First-principles data

Within ωB97M-V/SMD//B3LYP-D4 with no outer waters, [Ce(C$_6$H$_4$O$_2$)$_2$(H$_2$O)$_4$]− in water (distorted dodecahedral, doublet, ligand bound by 4 phenolic O; ligand, in any protonation state: catecholate) is found to have an IAO charge on Ce of 1.33 e, a mean intrinsic atomic orbital charge per catecholate ligand of -1.29 e, a mean q$_{IAO}$ per H₂O ligand of 0.07 e, an intrinsic atomic orbital (IAO) charge of the most positive hydrogen of 0.421 e and a N$_α$ − N$_β$ on Ce of 1.01.
Within DFT-r2SCAN, an O atom (bonded to 2 In and 1 Ga; 2.87 Å from the defect) at an O vacancy with one H 2.3 Å away (charge -1; as H on metal; the missing O was bonded to 1 In and 2 Ga; the metals nearest to the vacant site are Ga at 1.5 Å, Zn at 1.6 Å, Zn at 2.3 Å, Ga at 2.5 Å and Ga at 3.0 Å) in amorphous InGaZnO4 (remark: such values missed their lab check; a learned potential made the glass; metals trap two of the electrons, and in HSE06 such forms are almost never as stable as charge +1) is found to have a C_Q(¹⁷O) of 5.70 MHz and an electric field gradient asymmetry parameter of 0.58.
Within DFT-r2SCAN, Sb_Si at the coincidence interface of tetragonal MoSi$_2$(110) with elemental Ru(0001) (most compressed Si site substituted, 1.24 nm² of interface per solute atom, supercell of 7:19 surface unit cells, rotated 4.2°, strain on Ru 1.6% and 1.3%) (remark: not checked against measurements; an idealized interface, with no sites tried inside the Ru) is found to have an E$_{seg}$ vs. substitutional solute in bulk MoSi$_2$ (E$_{seg}$ < 0: segregation favored) of -0.13 eV.
Within r²SCAN molecular dynamics, one impact of a neutral 25 eV Xe atom on p(2×2)-reconstructed clean Si(100) with buckled dimers (incidence ⊥ surface, top-layer Si 1.79 Å off the incident axis, another Si 0.84 Å off it at depth 1.4 Å, slab T = 0 K, depth from the top host atom (+ below, − above)) (remark: one trajectory, not a mean) is found to have a depth of the projectile at t = 64.5 fs of -0.19 Å, a depth of the projectile at t = 70.3 fs of 0.06 Å, a depth of the projectile at t = 223.3 fs of 2.62 Å, a depth of the projectile at t = 433.3 fs of 1.57 Å, a depth of the projectile at t = 601.3 fs of -0.65 Å and a depth of the projectile at t = 787.3 fs of -3.74 Å.
Within r²SCAN+rVV10 on rescaled r²SCAN geometries, $\mathrm{S_{i}}$ diffusion in tungsten monocarbide (P-6m2) (resting state: S_C + kicked-out C) (remark: not checked against measurements; the small cell strains the saddle, raising its energy; a lower path may have been missed) is found to have an activation energy for migration in the (001) plane neglecting zero-point energy of 4.24 eV and an E$_m$ in the (001) plane (incl. r2SCAN ZPE) of 4.21 eV.
Within HISS, N_O near the interface of an a-SiO$_2$ layer on a-InGaZnO$_4$ (model #2) (1.5 Å deep in a-InGaZnO$_4$, measured from interface 1) (remark: one site in one model; a metastable level in HSE06; the glass itself may hold the carrier; the defect moves or rebonds away from this site; an unsure charge correction; the same calculation in HSE06 missed its lab check) is found to have a (+4/+3) charge transition level above the a-InGaZnO$_4$ VBM of 3.14 eV.
Within RPBE on r²SCAN geometries, one impact of a neutral 50 eV Ar atom on uncovered (-111) face of HfO$_2$ in the monoclinic phase (incident at 75° from the normal, on a line that passes 0.52 Å from O at the top and 1.84 Å from Hf 0.9 Å below the top, slab at 0 K, at the moment of the greatest force on the projectile) (remark: not checked against measurements; one trajectory, not a mean) is found to have a potential energy relative to the slab at rest and the projectile at infinity of 14.64 eV.
Within r²SCAN on HSE06 geometries, a Mo substitutional on Zr ($\mathrm{Mo_{Zr}}$) in monoclinic zirconium(IV) oxide (charge 0, spin 1, about C1 symmetry, nucleus: O with 1 Mo at 2.05 Å and 2 Zr at 2.06 to 2.13 Å, 2.05 Å from the atom with the most spin) is found to have a ¹⁷O nuclear quadrupole coupling e²Qq/h of -2.84 MHz and a spin density integrated over the atom's Voronoi cell of 0.077 electrons.
Within DD-r²SCAN, a pair made of an Al substitutional on Si and an Al substitutional on Si ($\mathrm{Al_{Si}}$–$\mathrm{Al_{Si}}$) in beta-carborundum (most stable geometry for each charge state) (remark: not checked against measurements) is found to have a lowest principal elastic dipole moment at charge 0 (positive sign: defect expands the lattice) of 1.4 eV, a middle principal value of the elastic dipole tensor P$_{ij}$ at q = 0 (positive = expands the crystal) of 14.0 eV and a highest principal component of the elastic dipole tensor, P$_{max}$ (charge state 0, positive for expansion of the host) of 16.6 eV.
Within r²SCAN ΔSCF on r²SCAN+rVV10 geometries, an I atom (bonded to 2 In of the surface) of reacted SiH2I2 (split into H2ISi (on O) and I (on In)) on bare bixbyite In2O3(111) (coverage 0.56 per nm²) (remark: its lab check passed, but had no case like this; other products may be lower) is found to have an I 3d5/2 binding energy (referenced to the vacuum level of the adsorbate-free surface, calibrated to one measured line) of 624.54 eV.
An O atom (bonded to 2 In and 2 Zn; 3.18 Å from the defect) at an O vacancy holding two H (charge +2; as one H on metal and a hydroxyl; the missing O was bonded to 1 In and 2 Zn; nearest metals Zn at 1.9 Å, Zn at 2.0 Å, In at 2.2 Å, Zn at 2.7 Å and Zn at 3.1 Å) in amorphous In-Ga-Zn oxide (In:Ga:Zn = 5:1:6) was studied in LAK on r²SCAN geometries (remark: such values missed their lab check; a learned potential made the glass), where its C_Q(¹⁷O) equals 1.73 MHz.
An Au substitutional on Zn ($\mathrm{Au_{Zn}}$) in cubic zinc monosulfide (net spin moment: 2 μB for charge +1, 1 μB for charge 0) was studied in DD-r²SCAN, where its configuration coordinate displacement ΔQ for the +1/0 transition equals 2.61 amu^½ Å and its largest atomic displacement between the +1 and 0 charge states equals 0.13 Å.
Within r²SCAN+rVV10, the reaction Hf(CO)2* + 4 F* → HfF4(CO)2(g) at the added Hf atom (originally bonded to 6 F) on HfF$_4$(100) plus one HfF$_4$ unit (1.52 nm² supercell) (remark: not checked against measurements) is found to have an energy required for desorption of the etch product of 2.52 eV.
An O atom (of a hydroxyl; neighbours Ga at 1.98 Å (which has 4 O), In at 2.17 Å (6 O); H at 0.978 Å; 0.98 Å from the defect) at interstitial H (charge -1; as a hydroxyl; nearest metals Ga at 2.4 Å, In at 2.5 Å, In at 2.8 Å, In at 3.0 Å and In at 3.6 Å) in amorphous In-Ga-Zn oxide (In:Ga:Zn = 3:2:1) was studied in HSE06 on r²SCAN geometries (remark: such values missed their lab check; a learned potential made the glass; it may ionize in a larger cell; metals trap two of the electrons, and in HSE06 such forms are almost never as stable as charge +1; the sign means little, as η is near 1), where its C_Q(¹⁷O) equals 6.10 MHz and its electric field gradient asymmetry parameter equals 0.83.
Within ωB97M(2) with measured sublimation enthalpies, the reaction Ru(acac)3(g) + 23/2 O3(g) → Ru(s) + 15 CO2(g) + 21/2 H2O(g) (acac: acetylacetonate) (remark: the same calculation in ωB97M-V missed its lab check) is found to have a reaction enthalpy at 298 K of -96.19 eV.
A Nb substitutional on Al ($\mathrm{Nb_{Al}}$) in sapphire (aluminum(III) oxide) (charge 0, spin 1, about C3 symmetry, nucleus: Al with 6 O at 1.84 to 1.98 Å, 3.57 Å from the atom with the most spin, mean of 3 alike) was studied in DFT-HSE06, where its spin density integrated over the atom's Voronoi cell equals 0.003 electrons, its s-orbital spin population in the atom's PAW sphere equals 0.002 electrons, its l = 1 component of the spin population in the atom's PAW sphere equals 0.002 electrons and its d-orbital spin population in the atom's PAW sphere equals 0.001 electrons.